According to r²SCAN+rVV10, wurtzite AlN with Zn on 4.17% of the cation sites and Ge on 4.17% of the cation sites (stress-free, one quasi-random Al44Zn2Ge2N48 cell) has a static k value perpendicular to the c-axis at fixed strain of 7.94 and a κ33 (static, fixed strain) of 9.31.
At the DFT-LDA level, wz-AlN:Zn,Si with 8.33% Zn and 8.33% Si as percentages of all cation sites ((0001) film, equibiaxial strain +3%, one SQS realization, cell contents Al40Zn4Si4N48) (remark: not checked against measurements) shows a static k value perpendicular to the c-axis at fixed strain of 9.09 and a κ33 (static, fixed strain) of 10.72.